DFT results

Task: estimate the r2SCAN with a full core hole result for an O atom (neighbours Zn at 1.96 Å (which has 4 O), In at 1.99 Å (4 O), In at 2.07 Å (5 O)) in amorphous indium gallium zinc oxide with an atomic ratio of In:Ga:Zn = 3:2:1 (defect-free, quenched sample 2, 1 eV broadening, energy scale calibrated to ZnO's measured peak) (remark: such values missed their lab check; a learned potential made the glass).
Answer: oxygen K-edge XAS onset (0.25 Mb cross-section threshold) 531.01 eV, center of gravity of the O K-edge absorption from 528 to 548 eV 538.29 eV, O K-edge XANES peak energy (peak 1 of 3) 532.6 eV, energy of the 2nd of 3 maxima in the oxygen K-edge X-ray absorption spectrum 535.1 eV and O K-edge absorption peak energy (3rd of 3 peaks) 542.6 eV

Q: What does DFT (r2SCAN) give for Hf at the Σ17 (410)[001] symmetric tilt grain boundary in fcc Cu (one solute atom per 0.79 nm²) (remark: only its sign was checked against measurements)?
A: The ΔW_sep per solute atom (Rice-Wang), as-cleaved solute site, negative for embrittlement is 1.38 eV and the change in ideal work of separation per area, solute remaining where cleavage leaves it is 0.28 J/m².

Q: What does DD-PBE0 on HSE06 geometries give for Al-site Mg next to Al-site Ga (Mg_Al–Ga_Al) in θ-aluminum oxide (space group C2/m) (charge +1, spin 1, on the Al site with 4 O at a mean 1.77 Å and the Al site with 6 O at a mean 1.93 Å, about C1 symmetry, nucleus: Ga with 4 O at 1.81 to 1.85 Å, part of the defect, 4.24 Å from the atom with the most spin) (remark: the isotropic part lacks core polarization)?
A: The ⁶⁹Ga isotropic hyperfine coupling is -0.97 MHz and the ⁶⁹Ga anisotropic hyperfine parameter b (A∥ = a + 2b) is 0.14 MHz.

Q: What does DFT-PBEsol give for the band of the wag of SiH2 bonded to Cl and O (one mode per cell) at the reacting site after the step O-SiMe3* + SiH2Cl2 → O-SiH2Cl* + SiMe3Cl (earlier: SiMe3(NMe2) binds at O-H and loses NMe2 as HNMe2) on α-cristobalite SiO2(101) slab bearing 4.9 single silanols (≡Si-OH) per square nanometer of surface (1.6 nm² cell) (remark: not checked against measurements; the product may have lower forms; rough, from few k-points)?
A: The in-plane IR intensity per cell (x + y) is 290 km/mol.

Task: estimate the hybrid DFT (HSE06) result for a C vacancy near the interface of SiO2 on 4H-SiC(11-20) (0.7 Å into the 4H-SiC from interface 1, at a site bonded to 4 Si) (remark: one site in one model).
Answer: spin-only total magnetic moment of the supercell, charge state +1 1 μ_B, nearest Si–Si spacing across the vacancy for q = +1 2.30 Å and largest atomic Hirshfeld spin population, on Si, charge state +1 0.59 μ_B

Task: estimate the PBE0-D3(BJ)/SMD//B3LYP-D4 with no outer waters result for the aqueous equilibrium [Ru(OH)4(H2O)2] + C5H8O2 ⇌ [Ru(C5H7O2)(OH)3(H2O)] + 2 H2O (ligand, in any protonation state: acetylacetonate) (remark: not checked against measurements, and ωB97M-V/SMD's mean absolute error on binding constants is 9.3 log units).
Answer: decadic logarithm of Keq at 25 °C 10.3

Q: What does DFT-PBEsol give for the band of the Hf-Cl stretch of Cl bonded to Hf (2 modes per cell) at the reacting site after the step O-HfCl3* + H2O → O-HfCl2(OH)* + HCl (earlier: HfCl4 binds at O-H and loses Cl as HCl) on hydroxylated m-HfO2(-111) surface (OH coverage: 2.3 nm⁻² terminal, 2.3 nm⁻² bridging) (1.3 nm² cell) (remark: the product may have lower forms)?
A: The average length of the stretching bonds is 2.347 Å.

In experiments on CdTe (F-43m), the defect level below the conduction band is 0.92 eV (for Ni, deep acceptor, Cd site).
Task: estimate the HISS result for Cd-site Ni (Ni_Cd) in cadmium telluride (net spin 2 μB at charge 0 and 1 μB at charge -1) (remark: this method missed its lab check).
Answer: (0/-1) thermodynamic transition level above the valence band edge 1.17 eV and (0/-1) thermodynamic transition level below the conduction band edge 0.68 eV

Q: What does rev-vdW-DF2 give for the reaction Rh(CH2CHCHCH2)(Cp)* → Rh(CH2CHCCH2)(Cp)* + H* on Rh(211) precovered with 7.3 CO per nm² (1.78 nm² cell) (remark: this method missed its lab check on clean surfaces' barriers)?
A: The intrinsic activation energy of the surface step, from the adsorbed reactant is 0.82 eV and the apparent activation barrier, referenced to the gas-phase reactant is -2.29 eV.

Q: What does rev-vdW-DF2 give for the reaction chd* → cyclo[CH2CHCHCHCHCH]* + H* on Ru(0001) precovered with 11.8 F per nm² (1.02 nm² cell, chd: 1,3-cyclohexadiene) (remark: this method missed its lab check on clean surfaces' barriers; the barrier may be too low, as DFT didn't follow the whole path; any barrier to entering the layer is left out)?
A: The apparent activation barrier, referenced to the gas-phase reactant is -0.45 eV.

Q: What does HISS give for N on C's site next to a vacancy of C in 4H-SiC (space group P63mc) (on the hexagonal site of C and the quasi-cubic site of C, net spin 0 μB at charge +1 and 1 μB at charge 0, in a metastable form at charge 0) (remark: such barriers missed their lab check, and real ones can be far lower)?
A: The ΔEb for e⁻ capture (Marcus), initial charge state +1 is 0.05 eV, the hole capture barrier Eb (classical, CCD, initial charge state q = 0) is 2.08 eV and the activation barrier for capture of a hole at charge 0, Marcus model is 1.18 eV.

Task: estimate the DFT (r2SCAN) result for a Zn atom (bonded to 4 O; 3.64 Å from the defect) at an O vacancy (charge 0; the missing O was bonded to 1 In, 1 Ga and 1 Zn; nearest metals Ga at 1.7 Å, Zn at 1.9 Å, In at 2.4 Å, Zn at 3.0 Å and Zn at 3.5 Å) in amorphous indium gallium zinc oxide with an atomic ratio of In:Ga:Zn = 4:2:3 (remark: not checked against measurements; a learned potential made the glass; with the core hole its sign may differ).
Answer: Zn 1s binding energy shift without final-state effects, relative to the Zn average in the defect-free film -0.24 eV and Zn 1s binding energy shift in the initial-state approximation, relative to the same atom without the defect 0.05 eV

Q: What does r2SCAN+rVV10 give for a Cl atom (in Cl2Zr; bonded to Zr) of reacted ZrCl4 (split into Cl2Zr (on N and Si) and 2 × Cl (on Si)) on bare (10-10) face of beta-Si3N4 (coverage 0.76 per nm²) (remark: other products may be lower)?
A: The r(Cl-Zr) is 2.34 Å and the z coordinate relative to the highest non-hydrogen atom of the slab without adsorbate is 3.1 Å.

Task: estimate the rev-vdW-DF2 result for an ordered monolayer of the phosphonic acid C6H6F9O3P (R-PO(OH)2 → RPO3H* + H*, R = 1H,1H,2H,2H-perfluorohexyl, H* on a surface anion) on clean monoclinic ZrO2(-111) (3.38 molecules per nm², 3 per cell) (remark: this kind of calculation missed its lab check; such tilts were far too large).
Answer: mean θ_tilt (tail axis to surface normal) 39.7 degrees

Task: estimate the r2SCAN+rVV10 result for the etch step (*Ge)GeCl3 + Cl2(g) → *GeCl + GeCl4(g) (Cl2 breaking the last Ge-Ge back bond; once the site has reacted with 2 Cl2) on Si0.5Ge0.5(100)-2×1 with one Cl saturating the dangling bond of each dimer atom (at the Ge that starts bonded to Cl at 2.17, Cl at 2.17, Cl at 2.19 and Ge at 2.57 Å, whose 2.57 Å bond breaks, 1.22 nm² cell) (remark: includes the strain of a crowded layer; may include the relief of strain in an etched pit; one random arrangement of the alloy).
Answer: shift in the out-of-plane dipole per cell relative to the pre-step surface (positive toward vacuum, after reaction and loss of any volatile product) 0.15 e Å

Q: What does rev-vdW-DF2//r2SCAN+rVV10 give for the etch step (*Ge)(*GeH)GeF2 + H2O(g) → (*GeH)GeF2(OH) + *GeH (H2O breaking the Ge-Ge back bond; once the site has reacted with 1 HF) on H/Ge(110) at a coverage of one H on every top-layer Ge atom (1.36 nm² cell) (remark: r2SCAN+rVV10 missed its lab check on barriers; a higher saddle may lie on the way; the saddle covers only part of the step)?
A: The activation energy from the adsorbed state is 0.83 eV, the barrier height relative to the separated reactants is 0.61 eV, the activation energy of the reverse reaction is 0.81 eV and the overall energy barrier (largest rise from any state to a later one) is 0.83 eV.

Q: What does hybrid DFT (HSE06) give for interstitial O near the interface of SiO2 on Si(110) (0.3 Å into the amorphous SiO2 from interface 1, bonded to 2 Si at charge 0) (remark: one site in one model; shallow levels aren't counted; the defect moves or rebonds away from this site)?
A: The stable charge q for EV ≤ EF ≤ EC of Si is 0.00 e.

Task: estimate the DFT (r2SCAN) result for B grain boundary diffusion along the Σ9 (221)[1-10] symmetric tilt boundary in fcc Ir (remark: this method missed its lab check).
Answer: E_segr vs the solute in its ground-state site in bulk Ir (<0 = bound) -1.74 eV

Q: What does r2SCAN+rVV10 give for Sr-doped polar orthorhombic Hf0.5Zr0.5O2 (Pca2₁) with Sr on 3.12% of cation sites and charge-compensating vacancies on 1.56% of O sites ((001) film at +3% biaxial strain, one quasi-random Zr16Hf15SrO63 cell, uniform polarization reversal with oxygen crossing the cation planes, through Pbcm) (remark: this method missed its lab check; real films switch at far lower fields)?
A: The intrinsic Ec from the steepest slope of the path (forward) is 15.7 MV/cm and the intrinsic coercive field from max. dE/dP along the path, backward switching is 15.6 MV/cm.

Task: estimate the r2SCAN+rVV10 result for hafnium-doped wurtzite AlN (6.25% of the cation sites) with 2.08% compensating cation vacancies ((0001) film at +3% biaxial strain, one quasi-random Al44Hf3N48 cell, lowest unconstrained path found for polarization reversal in 48 formula units) (remark: not checked against measurements).
Answer: ferroelectric switching barrier 66.3 meV per formula unit

Task: estimate the HSE06 on r2SCAN+rVV10 geometries result for (Zn + F)-doped rutile TiO2 (16-f.u. cell, 1 Ti replaced with Zn, 2 O replaced with F) (lowest arrangement found, stress-free, space group C2/m) (remark: not checked against measurements).
Answer: calculated bandgap energy 3.5 eV

Task: estimate the DD-PBE0 on HSE06 geometries result for Mo in an interstitial position (Mo_i) in gallium nitride (charge +2, spin 1, about Cs symmetry, nucleus: Mo with 6 N at 2.08 to 2.43 Å and 5 Ga at 2.31 to 2.69 Å, part of the defect and with the most spin) (remark: not checked against measurements).
Answer: ⁹⁵Mo quadrupolar coupling constant CQ 3.58 MHz

Task: estimate the r2SCAN+rVV10 result for a free-standing (-111) film of 6 cation layers cut from monoclinic (P21/c) ZrO2 (bare, doped with 1 Al for Zr and 1 F for O per 44 Å² cell, dopants in the outermost cation layer) (remark: not checked against measurements; the k-mesh can miss a band edge).
Answer: IP (surface near the dopants) 6.86 eV, ionisation energy of the far face 6.84 eV, electron affinity of the surface near the dopants 2.93 eV, far-side electron affinity 2.92 eV and calculated bandgap energy (counting any surface states) 3.9 eV

Q: What does rev-vdW-DF2 give for the reaction Ni(dmap)2* → Ni(dmap)* + dmap* on Al-terminated NiAl(100) (dmap: 1-dimethylamino-2-propoxide) (remark: this method missed its lab check)?
A: The apparent activation barrier, referenced to the gas-phase reactant is -5.59 eV.

Q: What does HISS give for Ge on Ga's site with added H near the interface of Al2O3 on cation-terminated In0.5Ga0.5As(001) (3.6 Å into the In0.5Ga0.5As from interface 1, the upper cation-terminated (001) face of In0.5Ga0.5As against Al2O3) (remark: one site in one model; the passivant doesn't stay bonded at the defect; includes a wider rearrangement of the stack; the same calculation in HSE06 missed its lab check)?
A: The energy of the +2/0 transition level relative to the valence-band edge of In0.5Ga0.5As is 0.73 eV.

Q: What does LAK on r2SCAN geometries give for an O atom (neighbours In at 2.13 Å (which has 5 O), In at 2.14 Å (5 O), In at 2.29 Å (5 O), In at 2.29 Å (5 O); 2.79 Å from the defect) at an O vacancy (charge +2; the missing O was bonded to 3 In and 1 Zn; nearest metals In at 2.0 Å, Zn at 2.2 Å, In at 2.2 Å, In at 2.9 Å and Zn at 3.1 Å) in amorphous In-Ga-Zn oxide (In:Ga:Zn = 10:1:1) (remark: such values missed their lab check; a learned potential made the glass; includes a lasting rearrangement of the glass)?
A: The ¹⁷O C_Q is 2.31 MHz and the quadrupole asymmetry parameter η is 0.35.

Task: estimate the HSE06 on r2SCAN geometries result for a Ga atom (bonded to 6 O; 3.74 Å from the defect) at an O vacancy holding one H (charge -1; as H on metal; the missing O was bonded to 1 In and 2 Ga; nearest metals Ga at 1.6 Å, Ga at 2.0 Å, In at 2.2 Å, Ga at 3.3 Å and Ga at 3.3 Å) in amorphous InGaO_x (In/Ga = 1/5) (remark: such values missed their lab check; a learned potential made the glass; metals trap two of the electrons, and in HSE06 such forms are almost never as stable as charge +1).
Answer: ⁷¹Ga C_Q 7.9 MHz

Task: estimate the HSE06+D3(BJ) result for interstitial H near the interface of amorphous SiO2 on monolayer MoS2 (7.7 Å into the amorphous SiO2 from interface 2, bonded to 1 O at charge +1, bonded to 1 Si at charge -1) (remark: one site in one model; a metastable level; this method missed its lab check; includes rebonding).
Answer: ΔQ between the relaxed geometries of charge states 0 and -1 7.9 amu^½ Å

Q: What does rev-vdW-DF2 give for Zn(C2H5)2 adsorbed on the Pt (111) facet (remark: some starts fell apart, so it may be short-lived)?
A: The shortest Zn–Pt bond length between adsorbate and surface is 2.50 Å, the longest Zn-C bond length in the adsorbate is 2.07 Å and the d(C–C) in the adsorbate is 1.51 Å.

Q: What does rev-vdW-DF2//r2SCAN+rVV10 give for the reaction P(SiH3)3(g) → P(SiH3)2* + SiH3* (dissociative adsorption; P(SiH3)2 goes to the Si adatom and SiH3 to the Si rest atom) at an adatom and the nearest rest atom (bare Si and bare Si) on clean silicon (111) surface with a 2×2 array of adatoms (1.54 nm² cell) (remark: r2SCAN+rVV10 missed its lab check on barriers; a spin crossing wasn't calculated; the surface has already gained unpaired spins)?
A: The activation energy from the adsorbed state is 0.13 eV and the overall energy barrier (largest rise from any state to a later one) is 0.13 eV.

Q: What does ωB97X-D3(BJ) give for the first-order saddle point on the gas-phase protolysis pathway from Ta(CH3)3Cl2 + N2H4 to Ta(NH2NH)(CH3)2Cl2 + CH4 (singlet path)?
A: The imaginary frequency magnitude is 1431 cm^-1, the length of the additional Ta-H bond between the two reactants is 2.09 Å, the Mayer bond order (MBO) of the additional Ta–H bond linking the reactants is 0.13 and the Hirshfeld group charge Q of the atoms originating from the first reactant is -0.26 e.

Q: What does hybrid DFT (HSE06) give for H in an interstitial position next to P-site N (H_i–N_P) in gallium phosphide (charge 0, spin 1/2, about C3v symmetry, nucleus: P with 4 Ga at 2.35 to 2.36 Å, 5.81 Å from the atom with the most spin, mean of 3 alike) (remark: the isotropic part lacks core polarization)?
A: The eigenvalue of A(³¹P) closest to zero is 49.6 MHz, the intermediate-magnitude principal value of the ³¹P hyperfine tensor is 50.5 MHz and the ³¹P HFC Azz (principal value of largest magnitude) is 67.4 MHz.